{"compound": "InN (P63mc) with Se on 1.39% of the N sites (4.5×10²⁰ cm⁻³)", "system": "periodic array of neutral dopants, at the undoped r2SCAN lattice", "method": "DFT-r2SCAN", "remark": "the same calculation in HSE06 missed its lab check", "spin–orbit coupling (SOC) correction to the optical mass for rigid-band filling of the pure host to the same electron density [%]": 0.0}